Simulation summary

We ran DFT (PBE) on GeY2S4 [I-4m2] (+1.5% uniaxial strain along [001]) and found that its a-axis lattice constant is 5.493 Å, its cell length c is 11.16 Å, its ρ_calc is 3.735 g/cc, its nearest-neighbor distance averaged over all atoms is 2.730 Å, its shortest S–neighbor distance in the first coordination shell is 2.722 Å and its longest S–neighbour distance in the first coordination sphere is 2.848 Å.

We ran DFT (PBEsol) on cubic EuO3Ti and found that its a-axis lattice constant is 3.879 Å, its ρ_calc is 7.052 g/cc, its nearest-neighbor distance averaged over all atoms is 2.100 Å, its shortest Eu–neighbor distance in the first coordination shell is 2.743 Å and its longest Eu–neighbour distance in the first coordination sphere is 2.743 Å. Experimentally, EuO3Ti (Pm-3m) has a = 3.897 Å (perovskite, cubic or pseudocubic cell) and a density of 6.952 g/cm³ (perovskite type, X-ray cell volume).

When Ga4NPAs2 [P-42m] (at 2 GPa) is calculated with DFT (PBEsol), the a-axis lattice constant is 5.268 Å, the cell length c is 5.293 Å, the ρ_calc is 5.355 g/cc, the nearest-neighbor distance averaged over all atoms is 2.168 Å and the average first-shell bond length around the Ga site is 2.043 Å.

We ran DFT (PBEsol) on Au2In3PdSn6 [Cm, monoclinic] (+0.75% biaxial strain in the (100) plane) and found that its a-axis lattice constant is 23.41 Å, its b is 4.378 Å, its cell length c is 5.848 Å, its ρ_calc is 8.629 g/cc, its nearest-neighbor distance averaged over all atoms is 2.807 Å and its shortest Au–neighbor distance in the first coordination shell is 2.810 Å.

When ordered WS1.5Se0.5 [P3m1, trigonal] (+2.4% biaxial strain in the (0001) plane) is calculated with PBE+D3(BJ), the a-axis lattice constant is 3.261 Å, the cell length c is 12.20 Å, the ρ_calc is 8.026 g/cc, the nearest-neighbor distance averaged over all atoms is 2.446 Å, the shortest Se–neighbor distance in the first coordination shell is 2.540 Å and the longest Se–neighbour distance in the first coordination sphere is 2.540 Å.

We ran DFT (PBE) on Co12ErP7Tm [P-6, hexagonal] and found that its a-axis lattice constant is 8.984 Å and its cell length c is 3.567 Å.

We ran DFT (PBE) on PrAlSn [I41md] (+1.5% biaxial strain in the (001) plane) and found that its a-axis lattice constant is 4.527 Å, its cell length c is 15.83 Å, its ρ_calc is 5.867 g/cc, its nearest-neighbor distance averaged over all atoms is 2.896 Å, its shortest Al–neighbor distance in the first coordination shell is 2.616 Å and its longest Al–neighbour distance in the first coordination sphere is 2.632 Å.

We ran DFT (PBEsol) on Zr3Mo2N5 [R-3m] (-1% biaxial strain in the (0001) plane) and found that its a-axis lattice constant is 3.136 Å, its cell length c is 38.27 Å, its ρ_calc is 8.185 g/cc, its nearest-neighbor distance averaged over all atoms is 2.206 Å, its shortest Mo–neighbor distance in the first coordination shell is 2.185 Å and its longest Mo–neighbour distance in the first coordination sphere is 2.186 Å.